Calculated properties

At the PBE0-D3(BJ) on r²SCAN+rVV10 geometries level, the reaction Si-O + HF → Si-F + H-O of one molecule with one Si-O bond in P-doped silica glass (PSG, atomic P/Si = 1/8, Si32P4O74 supercell) (local geometry of one site selected for a low transition state: Si–O 1.63 Å, Si–O–Si 127°, 4 O nearest neighbours at the attacked Si, 2 Si at the leaving O) (remark: the glass is a bond-switching model) shows a calculated electronic gap of the cell at k = 0 before the gas molecule enters of 7.93 eV, a calculated Γ-point electronic gap of the cell in the initial state (molecule in place, not yet reacted) of 7.93 eV, a calculated band gap Eg at Γ for the transition structure of 7.86 eV and a calculated Eg(Γ) of the product cell of 7.89 eV.
At the PBE0-D3(BJ) on r²SCAN+rVV10 geometries level, the reaction Si-CH3 + HCl → Si-Cl + CH4 of one molecule with one Si-CH3 bond in organosilicate glass (SiCOH) with one methyl group to three Si (modelled as Si30C10O55H30) (at one 1.83 Å bond picked as typical, with the attacked Si bonded to 3 O and 1 C, and the leaving C to 3 H and 1 Si at angles of 110°, 110° and 112° to the bond) (remark: the glass is a bond-switching model) shows a calculated electronic gap of the cell at k = 0 before the gas molecule enters of 8.00 eV, a calculated Γ-point electronic gap of the cell in the initial state (molecule in place, not yet reacted) of 7.85 eV, a calculated band gap Eg at Γ for the transition structure of 6.54 eV and a calculated Eg(Γ) of the product cell of 8.06 eV.
At the PBE0-D3(BJ) on r²SCAN+rVV10 geometries level, the reaction Al-O + HF → Al-F + H-O of one molecule with one Al-O bond in a-Al2SiO5 (one typical bond, r = 1.75 Å, θ(Al–O–Al) = 93°/146° to it, nearest neighbors of attacked Al: 4 O, of leaving O: 3 Al) (remark: a learned potential made the glass; a higher saddle may lie on the way) shows a calculated band gap Eg at Γ for the transition structure of 6.49 eV.
According to PBE0-D3(BJ) on r²SCAN+rVV10 geometries, the reaction Hf-O + NH3 → Hf-NH2 + H-O of one molecule with one Hf-O bond in amorphous HfO2 (at one 1.92 Å bond picked for a low transition state and for a low product, with the attacked Hf bonded to 7 O, and the leaving O to 2 Hf at an angle of 113° to the bond) (remark: a learned potential made the glass) has a calculated electronic gap of the cell at k = 0 before the gas molecule enters of 6.44 eV and a calculated Γ-point electronic gap of the cell in the initial state (molecule in place, not yet reacted) of 6.43 eV.
At the r²SCAN+rVV10 level, the reaction Si-O + HF → Si-F + H-O of one molecule with one Si-O bond in a-Zn2SiO4 (reaction at Si in 4-fold O coordination, cleaving a representative 1.63 Å bond to O that is linked to 1 Si and 2 Zn at 122° and 129° to the cleaved bond) (remark: a learned potential made the glass; a higher saddle may lie on the way) shows a calculated band gap Eg at Γ for the transition structure of 2.66 eV.
According to PBE0-D3(BJ) on r²SCAN+rVV10 geometries, the reaction Si-CH3 + H2O → Si-OH + CH4 of one molecule with one Si-CH3 bond in hydrogenated amorphous SiCN with 39 atomic percent hydrogen (simulated as Si36N22C28H54) (site selected as typical, Si–C distance 1.87 Å, first shell of 2 N and 2 C for the attacked Si, 3 H and 1 Si for the leaving C, Si–C–neighbor angles 110°, 111°, 113°) (remark: the glass is a bond-switching model) has a calculated electronic gap of the cell at k = 0 before the gas molecule enters of 5.67 eV, a calculated Γ-point electronic gap of the cell in the initial state (molecule in place, not yet reacted) of 5.68 eV, a calculated band gap Eg at Γ for the transition structure of 5.67 eV and a calculated Eg(Γ) of the product cell of 5.67 eV.
According to r²SCAN+rVV10, the reaction Si-N + HF → Si-F + H-N of one molecule with one Si-N bond in a-Hf2Si2O5N2 (for a single 1.69 Å bond selected for its low transition-state energy, attacked Si coordinated by 3 O and 1 N, leaving N by 1 Si and 3 Hf at 95°, 97° and 138° to that bond) (remark: a learned potential made the glass; the molecule falls apart with no barrier; the attacked bond doesn't fully break) has a calculated Eg(Γ) of the product cell of 3.26 eV.
At the PBE0-D3(BJ) on r²SCAN+rVV10 geometries level, the reaction La-O + HF → La-F + H-O of one molecule with one La-O bond in a-LaAlO3 (for cleavage of one typical La–O bond of length 2.5 Å, La center bound to 6 O, departing O bound to 1 Al and 3 La, angles at O of 94°, 98° and 141° to the bond) (remark: a learned potential made the glass; the molecule falls apart with no barrier) shows a calculated Eg(Γ) of the product cell of 5.99 eV.
At the PBE0-D3(BJ) on r²SCAN+rVV10 geometries level, the reaction Hf-O + HCl → Hf-Cl + H-O of one molecule with one Hf-O bond in a-HfSiO4 (at one representative 2.11 Å Hf–O bond, attacked Hf coordinated by 6 O, leaving O by 1 Si and 2 Hf at 92° and 135° to that bond) (remark: a learned potential made the glass; the attacked bond doesn't fully break) shows a calculated band gap Eg at Γ for the transition structure of 6.47 eV and a calculated Eg(Γ) of the product cell of 6.25 eV.
At the PBE0-D3(BJ) on r²SCAN+rVV10 geometries level, the reaction Si-C + NH3 → Si-NH2 + H-C of one molecule with one Si-C bond in hydrogenated amorphous SiCN with 21 atomic percent hydrogen (simulated as Si46N32C26H28) (at one 1.92 Å bond picked for a low transition state, with the attacked Si bonded to 1 H, 1 N and 2 C, and the leaving C to 1 H and 3 Si at angles of 97°, 112° and 133° to the bond) (remark: the glass is a bond-switching model; this glass's gap and easiest reactions may be those of defects) shows a calculated electronic gap of the cell at k = 0 before the gas molecule enters of 4.64 eV, a calculated Γ-point electronic gap of the cell in the initial state (molecule in place, not yet reacted) of 4.60 eV, a calculated band gap Eg at Γ for the transition structure of 4.17 eV and a calculated Eg(Γ) of the product cell of 4.44 eV.
According to PBE0-D3(BJ) on r²SCAN+rVV10 geometries, the reaction Si-O + HCl → Si-Cl + H-O of one molecule with one Si-O bond in hydrogen-free silicon oxycarbide glass with 9 atomic percent carbon (simulated as Si42C10O64) (attack on Si bonded to 4 O, cleaving one typical 1.63 Å bond to O that bridges 2 Si at 134°) (remark: the glass is a bond-switching model) has a calculated electronic gap of the cell at k = 0 before the gas molecule enters of 7.16 eV and a calculated Γ-point electronic gap of the cell in the initial state (molecule in place, not yet reacted) of 7.20 eV.
According to PBE0-D3(BJ) on r²SCAN+rVV10 geometries, the reaction Si-O + HCl → Si-Cl + H-O of one molecule with one Si-O bond in organosilicate glass (SiCOH) with two methyl groups to three Si (modelled as Si27C18O45H54) (at one 1.62 Å bond picked as typical, with the attacked Si bonded to 4 O, and the leaving O to 2 Si at an angle of 145° to the bond) (remark: the glass is a bond-switching model) has a calculated electronic gap of the cell at k = 0 before the gas molecule enters of 7.88 eV, a calculated Γ-point electronic gap of the cell in the initial state (molecule in place, not yet reacted) of 7.77 eV, a calculated band gap Eg at Γ for the transition structure of 7.50 eV and a calculated Eg(Γ) of the product cell of 7.91 eV.
According to PBE0-D3(BJ) on r²SCAN+rVV10 geometries, the reaction Nb-O + H2O → Nb-OH + H-O of one molecule with one Nb-O bond in a-Nb2O5 (local geometry of one site selected for a low transition state: Nb–O 1.88 Å, Nb–O–Nb 99°, 5 O nearest neighbours at the attacked Nb, 2 Nb at the leaving O) (remark: a learned potential made the glass; the molecule splits at another bond first; the attacked bond doesn't fully break) has a calculated Eg(Γ) of the product cell of 4.91 eV.
According to PBE0-D3(BJ) on r²SCAN+rVV10 geometries, the reaction Si-N + H2 → Si-H + H-N of one molecule with one Si-N bond in Si52N56H16 supercell representing Si-rich amorphous SiN:H with 13 at% H (one typical bond, r = 1.75 Å, θ(Si–N–Si) = 125°/127° to it, nearest neighbors of attacked Si: 4 N, of leaving N: 3 Si) (remark: the glass is a bond-switching model; the highest of 2 saddles; a higher saddle may lie on the way) has a calculated band gap Eg at Γ for the transition structure of 3.91 eV.
At the PBE0-D3(BJ) on r²SCAN+rVV10 geometries level, the reaction Hf-O + H2O → Hf-OH + H-O of one molecule with one Hf-O bond in a-HfAl2O5 (at one representative 2.23 Å Hf–O bond, attacked Hf coordinated by 5 O, leaving O by 1 Al and 2 Hf at 100° and 140° to that bond) (remark: a learned potential made the glass) shows a calculated electronic gap of the cell at k = 0 before the gas molecule enters of 6.57 eV.
At the PBE0-D3(BJ) on r²SCAN+rVV10 geometries level, the reaction Ge-O + H2 → Ge-H + H-O of one molecule with one Ge-O bond in a-GeO2 (attack on Ge bonded to 4 O, cleaving one typical 1.75 Å bond to O that bridges 2 Ge at 132°) (remark: a learned potential made the glass) shows a calculated electronic gap of the cell at k = 0 before the gas molecule enters of 5.89 eV and a calculated Γ-point electronic gap of the cell in the initial state (molecule in place, not yet reacted) of 5.89 eV.